[DFT-HSE06] C (space group #227), Mo_C, charge 0, spin 1, about Td symmetry, nucleus: C with 4 C at 1.53 to 1.55 Å, 4.38 Å from the atom with the most spin, mean of 12 alike: isotropic ¹³C hyperfine coupling constant = 0.63 MHz, dipolar ¹³C hyperfine coupling constant T (A∥ = a_iso + 2T) = 0.22 MHz, local spin population from Voronoi analysis = 0.000 electrons
[PBEsol on HSE06 geometries] 4H-SiC (space group P63mc), Ga on Si's site next to interstitial O, 4H polytype, charge 0, spin 1/2, on the quasi-cubic site of Si, about Cs symmetry, nucleus: C with 3 Si at 1.86 to 1.88 Å and 1 Ga at 1.96 Å, 3.11 Å from the atom with the most spin: isotropic ¹³C hyperfine coupling constant = 28.1 MHz, dipolar ¹³C hyperfine coupling constant T (A∥ = a_iso + 2T) = 5.27 MHz, local spin population from Voronoi analysis = 0.053 electrons